Computed values

When cubic Ba2DySbS6 (Fm-3m) is calculated with HSEsol, the net spin moment is 0.50 μB/atom.

When a (010) film of Zr2O (about 8 Å thick, with Ti for the outermost Zr) is calculated with DFT (r2SCAN), the net spin moment is 0.46 μB/atom.

When a (10-10)-oriented surface of hexagonal UHg2 (P6/mmm) (thickness t = 17.6 Å) is calculated with DFT (r2SCAN), the net spin moment is 1.22 μB/atom.

When Fe3Ni5 (Cmmm) is calculated with hybrid DFT (HSE06), the net spin moment is 1.70 μB/atom.